We ran DFT-PBEsol on Pt<sub>Ni</sub> in WNi<sub>3</sub> in No. 223 (8.33% Pt) and found that its density of states within about 0.4 eV of the Fermi level is 0.394 states/eV per atom.
When W<sub>Ta</sub> (site 2 of 2) in K<sub>2</sub>BaTa<sub>3</sub>O<sub>9</sub> in No. 164 (1 in 6) is calculated with DFT-PBEsol, the density of states within about 0.4 eV of the Fermi level is 0.163 states/eV per atom.
We ran DFT-PBEsol on Co<sub>6</sub>Ni<sub>4</sub>ZnSi<sub>19</sub> in No. 5 and found that its density of states within about 0.4 eV of the Fermi level is 0.279 states/eV per atom.
When MnCo<sub>5</sub>Ni<sub>2</sub> in No. 123 is calculated with DFT-r2SCAN, the density of states within about 0.4 eV of the Fermi level is 0.781 states/eV per atom, the spin polarisation near the Fermi level is -62.43 % and the largest spin moment on one atom is 3.554 μB.
When Zr substituting for V in Ta2V3Mo in R-3m (1 in 12) is calculated with DFT (LDA) (remark: doubtful: the average over energy may be far from the value at the Fermi level itself, and can even change the other way), the density of states within about 0.4 eV of the Fermi level is 0.842 states/eV per atom.
When neutral Ar<sub>i</sub> in CaMgIn in No. 157 (27-atom cell) is calculated with DFT-PBEsol, the density of states within about 0.4 eV of the Fermi level is 0.504 states/eV per atom.
When Ta<sub>2</sub>Mo<sub>4</sub>BC<sub>3</sub> in No. 38 is calculated with DFT-r2SCAN, the density of states within about 0.4 eV of the Fermi level is 0.512 states/eV per atom.
We ran DFT-HSE06 on Si<sub>C</sub> (site 1 of 2) in Ti<sub>5</sub>C<sub>3</sub>P<sub>2</sub> in No. 166 (1 in 12) and found that its density of states within about 0.4 eV of the Fermi level is 0.308 states/eV per atom.
When Nb substituting for Zr in C15 ZrMo2 in Fd-3m (1 in 8) is calculated with rVV10, the density of states within about 0.4 eV of the Fermi level is 0.642 states/eV per atom.
We ran vdW-DF on Pb<sub>Hf</sub> in Hf<sub>3</sub>Zn<sub>3</sub>N in No. 227 (1 in 12) and found that its density of states within about 0.4 eV of the Fermi level is 0.558 states/eV per atom.
We ran DFT-PBEsol on a neutral Au-on-Ca antisite (14-fold site) in Ca4Au5In in P4/mmm (40-atom cell) and found that its density of states within about 0.4 eV of the Fermi level is 0.492 states/eV per atom.
We ran DFT (LDA) on TiNbWAl<sub>9</sub> in No. 8 and found that its density of states within about 0.4 eV of the Fermi level is 0.286 states/eV per atom.